First-principles data

formula  space group  method  max. atomic spin moment m_s [Bohr magnetons]
BaCo2F6  P-31m  LDA+U  2.713